Simulation summary

rhenium (P6_3/mmc), tensile loading in the [2-1-10] direction, uniaxial stress state by r2SCAN (remark: in r2SCAN the structure is unstable, or nearly so, even before it's strained; the structure may change to another form before the highest stress) => d(Re–Re) (most elongated Re–Re bond, tensile strain ε = 15.6%) 3.187 Å, d(Re–Re) (most elongated Re–Re bond, tensile strain ε = 16.2%) 3.204 Å, d(Re–Re) (most elongated Re–Re bond, tensile strain ε = 17.5%) 3.239 Å
ruthenium (P6_3/mmc), Ti on one Ru site paired with Cl displaced from the center of a second, vacant Ru site, periodic simulation cell of 96 sites by RPBE on rescaled r²SCAN geometries (remark: not checked against measurements; may include binding to the vacancy beside Cl; only an order of magnitude, with no vibrational entropy) => log₁₀ K_eq for the pairing reaction X + Y ⇌ XY at 100 °C (dilute limit, concentrations normalized per host atom) 5.1, log₁₀ K_eq for the pairing reaction X + Y ⇌ XY at 400 °C (dilute limit, concentrations normalized per host atom) 3.1
ditungsten carbide (P-31m), oxygen diffusing interstitially by RPBE on rescaled r²SCAN geometries (remark: not checked against measurements) => activation barrier for 3D migration neglecting zero-point vibrational energy 1.85 eV, energy barrier to diffusion in 3D with zero-point vibrational energy from r2SCAN 1.84 eV
amorphous indium-gallium oxide (1:5 In:Ga), In atom (bonded to 6 O and 1 H; to 6 O without the defect; 1.94 Å from the defect) at interstitial H (charge -1; as H on metal; nearest metals Ga at 1.9 Å, In at 1.9 Å, Ga at 3.0 Å, Ga at 3.2 Å and Ga at 3.5 Å) by r2SCAN (remark: not checked against measurements; a learned potential made the glass; usually not the lowest form at this charge; without the cell's charged background, about 0.2 eV higher per unit of positive charge; with the core hole its sign may differ) => In 1s binding energy shift in the initial-state approximation, relative to the In mean in the pristine film 0.21 eV, initial-state In 1s core-level shift (CLS) from the same atom's binding energy in the pristine structure 0.40 eV